Task: estimate the DFT (PBEsol) result for a single Cu adatom on two layers of pseudomorphic W on Ta(110) (remark: the same calculation in r2SCAN+rVV10 missed its lab check on metal adatoms; the added element's arrangement is assumed).
Answer: atomic adsorption energy with respect to the isolated atom (negative means binding) -3.827 eV

Task: estimate the r2SCAN+rVV10 result for the reaction O-[C4H12NSi]* + HfCp2Cl2 → O-Hf(C5H5)2Cl* + [C4H12NSi]Cl (HfCp2Cl2 = dichlorobis(cyclopentadienyl)hafnium) at a full inhibitor layer of bis(dimethylamino)dimethylsilane (bound by SiMe2(NMe2)2 + H* → SiC4H12N* + C2H7N; 2.1 per nm²) on amorphous SiO2 with 4.1 OH per nm² (1.45 nm² cell) (remark: one patch of a glass that a learned potential made; the slab has a lower form).
Answer: Bader charge of the reacting O atom at the transition state -1.59 e, Bader charge of the reacting Si atom at the transition state 2.96 e, Bader charge of the reacting Hf atom at the transition state 2.26 e and Bader charge of the reacting Cl atom at the transition state -0.73 e

Task: estimate the ωB97X-D3(BJ) result for gaseous Cu(OAc)2⁻ (singlet, rearranged, anion of: bis(acetato)copper).
Answer: zero-point energy EZP 2.764 eV

Q: What does r2SCAN meta-GGA give for P substituting for Al at the (112)[1-10] symmetric tilt grain boundary in θ-CuAl2 (substituting on the most compressed Al site, one solute atom per 0.83 nm²) (remark: not checked against measurements)?
A: The energy change on moving the solute from a substitutional site in bulk CuAl2 to the segregation site is 0.51 eV.

Task: estimate the DFT-LDA result for wurtzite ZnO with Ca on 50% of the cation sites (stress-free, one quasi-random Zn24Ca24O48 cell) (remark: not checked against measurements).
Answer: lattice parameter a 3.557 Å and lattice constant c 4.880 Å

Q: What does a mean-field microkinetic model on r2SCAN+rVV10//rev-vdW-DF2 (worse than guessing on published processes) give for thermal ALD of CoSi2 on Si-terminated CoSi2(111) from Co(acac)2, then SiHCl3, then H2 (doses: 10 Pa for 2 s then 100 Pa for 10 s then 100 Pa for 10 s, with 5 s purges, acac: acetylacetonate) (remark: this model missed its lab check; growth from the precursor alone may be false; the model has no sink for the precursor's carbon, so any that stays limits growth; some by-products' volatility is assumed; the precursor may be bound too weakly, as this method favours another spin; saturation is unsure, as dense layers rebuild the surface; no growth of CoSi2, with solid SiO2 favoured; that may be false, as this functional puts deposition too far uphill)?
A: The net GPC (Co, 100 °C) is 0.00 atoms/nm² and the net GPC (Si, 100 °C) is 0.00 atoms/nm².

Q: What does ωB97M-V/C-PCM//B3LYP-D4 with no outer waters give for the aqueous-phase complexation of [NiF3(H2O)3]⁻ with F⁻ yielding [NiF4(H2O)2]²⁻ and H2O (remark: the same calculation in ωB97M-V/SMD missed its lab check; a species may have a lower form)?
A: The base-10 logarithm of the binding constant K at 25 °C is 5.3.

Q: What does r2SCAN meta-GGA give for an interstitially incorporated O2 molecule in amorphous indium-zinc oxide (In:Zn molar ratio of 2:1) (remark: a learned potential made the glass; not checked against measurements, and a related check on crystals missed)?
A: The standard deviation σ of the (0/-2) transition energy level over sites adjoining voids is 0.20 eV, the standard deviation σ of the (0/-1) transition energy level over sites adjoining voids is 0.27 eV and the standard deviation σ of the (-1/-2) transition energy level over sites adjoining voids is 0.32 eV.

Q: What does ωB97M(2)//PBE0-D3(BJ) give for the gas-phase reaction MoCl(OH)4 → Mo(OH)4 + Cl?
A: The bond strength as the dissociation enthalpy at T = 298 K is 326.6 kJ/mol.

Q: What does r2SCAN+rVV10 give for a vacuum-separated HfO2 (010) slab containing 6 cation planes and constructed from the non-centrosymmetric orthorhombic structure (space group Pca2_1) (polar axis c, at +3% biaxial strain, bare) (remark: not checked against measurements; it may have no barrier to the lower form; only metastable)?
A: The mean bond distance from surface O to its 2 nearest-neighbor cations is 1.97 Å, the avg. Bader charge of surface O (CN = 2) is -1.21 e, the mean bond distance from surface O to its 4 nearest-neighbor cations is 2.25 Å and the avg. Bader charge of surface O (CN = 4) is -1.37 e.

Q: What does r2SCAN meta-GGA give for an In atom (bonded to 6 O; to 5 O without the defect; 2.53 Å from the defect) at interstitial H (charge +1; as a hydroxyl; nearest metals Zn at 2.3 Å, In at 2.5 Å, Zn at 2.6 Å, Ga at 2.6 Å and Zn at 2.8 Å) in InGaZnO4 with an amorphous structure (remark: not checked against measurements; a learned potential made the glass; without the cell's charged background, about 0.2 eV higher per unit of positive charge; with the core hole its sign may differ)?
A: The initial-state In 1s core-level binding energy shift relative to the In average in the defect-free film is 0.86 eV and the initial-state In 1s core-level shift (CLS) from the same atom's binding energy in the pristine structure is 0.04 eV.

Task: estimate the r2SCAN+rVV10 result for the reaction [CHO2]* + HfCl4 → Cl* + [CHO2]HfCl3* at a full inhibitor layer of HCOOH (bound by HCOOH → CHO2* + ½ H2; 7.6 per nm²) on clean Ru(0001) (1.57 nm² cell) (remark: not checked against measurements).
Answer: E(adsorbed products) − E(separated reactants) -1.22 eV